First-principles data

Within BEEF-vdW, BaCaZn2Cd2 (space group P-3m1) is found to have a density of states within about 0.2 eV of the Fermi level of 0.882 states/eV per atom. Within rev-vdW-DF2, Zr2TaSiC4 (space group P3m1) (-1.5% biaxial strain in the (11-20) plane) is found to have a density of states within about 0.2 eV of the Fermi level of 0.384 states/eV per atom. Within vdW-DF-cx, AlGaTi (space group No. 129) (constrained to the HfGaAl lattice) is found to have a density of states within about 0.2 eV of the Fermi level of 0.573 states/eV per atom. ordered Sr₀.₅Ca₀.₅Mg₂ZnSn (space group No. 38) was studied in LDA, where its density of states within about 0.2 eV of the Fermi level equals 0.397 states/eV per atom. RuW₄ (space group No. 139) (constrained to the W₄Ag lattice) was studied in rev-vdW-DF2, where its density of states within about 0.2 eV of the Fermi level equals 1.179 states/eV per atom. V2Sn (space group I4/mmm) was studied in LDA, where its density of states within about 0.2 eV of the Fermi level equals 0.657 states/eV per atom and its mean Fermi velocity equals 3.325 10⁵ m/s. Within PBEsol, AlGa₂ZnCa (space group No. 119) (-1.5% (001) biaxial strain) is found to have a density of states within about 0.2 eV of the Fermi level of 0.198 states/eV per atom, an energy relative to the unstrained cell of 3.734 meV/atom and a mean in-plane stress, positive in tension of -2.171 GPa. CuSi (space group No. 71) was studied in LDA, where its density of states within about 0.2 eV of the Fermi level equals 0.258 states/eV per atom and its mean Fermi velocity equals 8.531 10⁵ m/s. Within WC, AlCuPdIr (space group No. 216) (uniaxially strained by +0.5% along [110]) is found to have a density of states within about 0.2 eV of the Fermi level of 0.378 states/eV per atom and a mean Fermi velocity of 5.371 10⁵ m/s. Ni₆BSn₂ (space group No. 225) was studied in GAM, where its density of states within about 0.2 eV of the Fermi level equals 0.632 states/eV per atom, its shear modulus (Hill average) equals 69.61 GPa, its Young's modulus (Hill average) equals 182.2 GPa, its elastic constant C11 equals 230.7 GPa, its elastic constant C12 equals 122.7 GPa and its elastic constant C44 equals 82.52 GPa. VZn3 (space group Pm-3m) was studied in r2SCAN, where its density of states within about 0.2 eV of the Fermi level equals 0.464 states/eV per atom and its mean Fermi velocity equals 3.867 10⁵ m/s. ZnLiGe (space group No. 216) was studied in rev-vdW-DF2, where its density of states within about 0.2 eV of the Fermi level equals 0.385 states/eV per atom and its mean Fermi velocity equals 10.41 10⁵ m/s. Mo₂TaZr (space group No. 225) (constrained to the ZrTaNb₂ lattice) was studied in SCAN, where its density of states within about 0.2 eV of the Fermi level equals 1.296 states/eV per atom and its mean Fermi velocity equals 4.719 10⁵ m/s. Within r2SCAN, GaLiHf₂ (space group No. 225) is found to have a density of states within about 0.2 eV of the Fermi level of 0.488 states/eV per atom, a mean Fermi velocity of 3.545 10⁵ m/s, a Drude plasma energy (mean over directions) of 3.513 eV and a resistivity times mean free path, ρλ (mean over directions) of 17.95 10⁻¹⁶ Ω m². Within r2SCAN, SnIn₂AgAu₂ (space group No. 115) (-2.25% (001) biaxial strain) is found to have a density of states within about 0.2 eV of the Fermi level of 0.331 states/eV per atom and a mean in-plane stress, positive in tension of -0.931 GPa. Within r2SCAN, PdScF₆ (space group No. 2) is found to have a density of states within about 0.2 eV of the Fermi level of 0.563 states/eV per atom. TaWMo (space group Amm2) was studied in SG4, where its density of states within about 0.2 eV of the Fermi level equals 0.465 states/eV per atom. ordered NaGaS₀.₅Se₁.₅ (space group No. 160) was studied in HSE06+D3(BJ), where its density of states within about 0.2 eV of the Fermi level equals 0.817 states/eV per atom. Within PBEsol, Ag₂CaGe₂ (space group No. 139) (uniaxially strained by +2% along [110]) is found to have a density of states within about 0.2 eV of the Fermi level of 0.290 states/eV per atom, an energy relative to the unstrained cell of 1.263 meV/atom and a uniaxial stress, positive in tension of 1.015 GPa. Within SCAN, OsLaSi₃ (space group No. 107) (-1% (001) biaxial strain) is found to have a density of states within about 0.2 eV of the Fermi level of 0.344 states/eV per atom, an energy relative to the unstrained cell of 2.624 meV/atom and a mean in-plane stress, positive in tension of -2.351 GPa. NiPtIr₂ (space group No. 119) (+1.5% biaxial strain parallel to (001), zero out-of-plane strain) was studied in TPSS, where its density of states within about 0.2 eV of the Fermi level equals 1.240 states/eV per atom and its mean Fermi velocity equals 3.228 10⁵ m/s. CuW₂Ta₂ (space group No. 12) was studied in HSE06, where its density of states within about 0.2 eV of the Fermi level equals 0.538 states/eV per atom. NiCoHfSi₂ (space group No. 119) was studied in r2SCAN, where its density of states within about 0.2 eV of the Fermi level equals 0.374 states/eV per atom, its spin polarisation near the Fermi level equals 4.56 % and its largest spin moment on one atom equals 0.931 μB. YGe₃ (space group No. 63) (uniaxially strained by +1% along [010]) was studied in PBEsol, where its density of states within about 0.2 eV of the Fermi level equals 0.306 states/eV per atom, its energy relative to the unstrained cell equals 0.761 meV/atom and its uniaxial stress, positive in tension equals 1.219 GPa. Within r²SCAN+SOC, Pd₅Ge (space group No. 12) is found to have a density of states within about 0.2 eV of the Fermi level of 0.554 states/eV per atom. Within r2SCAN, LaAg2Pt3 (space group Cmmm) is found to have a density of states within about 0.2 eV of the Fermi level of 0.368 states/eV per atom, a Drude plasma energy (mean over directions) of 4.461 eV and a resistivity times mean free path, ρλ (mean over directions) of 17.41 10⁻¹⁶ Ω m². TaNb2Si6 (space group C222) was studied in HSE06, where its density of states within about 0.2 eV of the Fermi level equals 0.290 states/eV per atom. ordered Hf₀.₅Zr₀.₅MoGe (space group No. 107) was studied in r²SCAN+SOC, where its density of states within about 0.2 eV of the Fermi level equals 0.493 states/eV per atom. Within PBEsol, Al₂ZnCoY (space group No. 107) is found to have a density of states within about 0.2 eV of the Fermi level of 0.782 states/eV per atom, a shear modulus (Hill average) of 31.94 GPa, a Young's modulus (Hill average) of 86.62 GPa, an elastic constant C11 of 122.9 GPa, an elastic constant C12 of 87.06 GPa and an elastic constant C13 of 86.37 GPa. SnCd₄Te₅ (space group No. 166) was studied in r²SCAN+rVV10, where its density of states within about 0.2 eV of the Fermi level equals 0.166 states/eV per atom. MgScY (space group I4mm) was studied in r2SCAN (remark: doubtful: the average over energy may be far from the value at the Fermi level itself, and can even change the other way), where its density of states within about 0.2 eV of the Fermi level equals 1.358 states/eV per atom and its mean Fermi velocity equals 1.970 10⁵ m/s. Within PBEsol, ZnLuNO (space group No. 123) is found to have a density of states within about 0.2 eV of the Fermi level of 0.023 states/eV per atom, a shear modulus (Hill average) of 109.6 GPa, a Young's modulus (Hill average) of 271.4 GPa, an elastic constant C11 of 283.2 GPa, an elastic constant C12 of 70.77 GPa and an elastic constant C13 of 117.8 GPa.